When Al2PAs (space group P-4m2) (+5.4% [100]/[001] shear strain) is calculated with PBEsol, the lowest optical phonon frequency at Γ (imaginary shown as negative) is 113.3 cm⁻¹.

We ran PBE on W4S7Se (space group Cm) and found that its m_h* (harmonic average over directions) is 0.657 m_e.

When Ta4Co6RhCu (space group Cm) ((100) biaxial strain, ε = -0.8%) is calculated with SevenNet-l3i5 (machine-learned potential), the mean atomic volume is 13.1 A^3/atom.

We ran rev-vdW-DF2 on WNbTe4 (space group P-6m2) (at 4 GPa) and found that its mean atomic volume is 24.1 A^3/atom.

We ran LDA on Pt2AlO4 (space group Fd-3m) (remark: doubtful) and found that its DOS within ~0.4 eV of E_F is 0.986 states/eV per atom.

When NiZrF6 (space group Fm-3m) is calculated with PBE, the cell length a is 8.077 angstrom, the mass per unit volume is 3.327 g/cm3 and the mean NN distance is 2.017 angstrom.

We ran PBE+D3(BJ) on MgCaCl2Br2 (space group Cm) and found that its m_h* (harmonic average over directions) is 1.281 m_e.

We ran PET-MAD-S 1.6 (machine-learned potential) on GeSiO4 (space group P2_1/c) ((010) biaxial strain, ε = +2.4%) and found that its mean atomic volume is 8.8 A^3/atom.

When HfZr3Si4Se4 (space group I4mm) is calculated with MACE-MPA-0 (machine-learned potential) (remark: doubtful: it relaxed to a cell whose proportions differ from the given one's by over 8%; without LO-TO splitting), the top zone-centre optical mode is 299 cm⁻¹.

When LiVMo2O8 (space group C2/c) is calculated with r2SCAN, the largest on-site spin moment is 1.750 Bohr magnetons.

We ran LDA on Cs2SiF6 (space group Fm-3m) (ε_[111] = +1%, uniaxial) and found that its strain energy E_s is 0.168 meV per atom and its σ_uniaxial (tensile > 0) is 0.293 GPa.

We ran MACE-MPA-0 (machine-learned potential) on VTaSi2 (space group R-3m) (remark: without LO-TO splitting) and found that its top zone-centre optical mode is 342 cm⁻¹.

When Si3Sn (space group P-4m2) ((001) biaxial strain, ε = +0.8%) is calculated with PBE (remark: without LO-TO splitting), the top zone-centre optical mode is 436 cm⁻¹.

When GeSb2Se4 (space group R-3m) ((0001) biaxial strain, ε = +1.5%) is calculated with PBEsol, the mean atomic volume is 23.6 A^3/atom.

When Cd2Zn3S5 (space group R3m) ((11-20) biaxial strain, ε = -2%) is calculated with PBEsol, the lattice constant c is 47.57 angstrom, the mass per unit volume is 4.607 g/cm3, the mean NN distance is 2.338 angstrom, the shortest Zn–X distance (X in the first shell) is 2.294 angstrom, the longest Zn bond length in the first coordination shell is 2.363 angstrom and the strain perpendicular to the (11-20) plane is 2.149 %.

When 8H-ZnS (under biaxial strain of -1.5% in the (10-10) plane, other dimensions fixed) is calculated with LDA, the computed bandgap is 1.93 eV. In the lab, unstrained ZnS (8H, P63mc) shows a band gap of 3.83 eV.

When simple cubic Ge is calculated with PBE, the DOS within ~0.2 eV of E_F is 0.482 states/eV per atom and the average v_F is 13.89 10⁵ m/s.

When an atomically thin sheet of MoSeTe (isotropic in-plane strain of +1.2%) is calculated with HSE06@PBE, the conduction band minimum below the vacuum level is 3.65 eV.

When Y2O2Se (space group P-3m1) (uniaxial strain ∥ [0001]: +2%, transverse dimensions constant) is calculated with PBEsol, the m_e* is 0.61 m_e.

When LiAuTe (space group Fddd) is calculated with PBE+D3(BJ) (remark: without LO-TO splitting), the top zone-centre optical mode is 363 cm⁻¹.

When Ru2P (space group Fm-3m) is calculated with optB86b-vdW, the lowest optical phonon frequency at Γ (imaginary shown as negative) is 200.9 cm⁻¹.

When Ga2AlNAs2 (space group I-4m2) is calculated with PBEsol, the lowest optical phonon frequency at Γ (imaginary shown as negative) is 70.83 cm⁻¹.

When Sr2CaTi2O7 (space group I4mm) is calculated with vdW-DF-C09 (remark: doubtful: it includes the strain energy of another functional's geometry), the formation energy per atom is -3.52 eV/atom.

When Al4PAs3 (space group Pmm2) (+3% biaxial strain in the (001) plane) is calculated with HSE06@PBE, the computed lowest direct band-gap energy E_dir is 1.777 eV.

We ran LDA on Fe3PtPd4 (space group P4/mmm) and found that its net spin moment is 1.32 Bohr magnetons per atom.

We ran PBE on Pt2Fe3 (space group I4/mmm) and found that its mass per unit volume is 13.73 g/cm3, its mean NN distance is 2.530 angstrom, its cell length a is 2.877 angstrom, its lattice constant c is 16.30 angstrom and its ⟨d⟩ from the Fe site to its 12 NNs is 2.639 angstrom.

We ran PW91 on Au2AlSn (space group P-6m2) (ε_[0001] = -2.25%, uniaxial) and found that its mean atomic volume is 21.1 A^3/atom.

When MnP-type NiSi (space group Pnma) is calculated with WC, the DOS within ~0.2 eV of E_F is 0.256 states/eV per atom.

We ran r2SCAN on LiPbFe2F9 (space group C2/c) and found that its largest on-site spin moment is 4.270 Bohr magnetons.

We ran revPBE on TiO2 (space group P3_121) (at the lattice parameters of SnO2) and found that its computed bandgap is 3.56 eV. When unstrained TiO2 (phase not stated) is measured, the band gap is 3.0 eV (298 K).

We ran PBE on YAl2P (space group P6_222) and found that its mass per unit volume is 3.474 g/cm3, its mean NN distance is 2.566 angstrom, its cell length a is 5.699 angstrom, its lattice constant c is 8.864 angstrom and its ⟨d⟩ from the Y site to its 12 NNs is 3.273 angstrom.

When tetragonal CsO2 (under biaxial strain of +2% in the (001) plane, other dimensions fixed) is calculated with r2SCAN, the computed bandgap is 0.00 eV.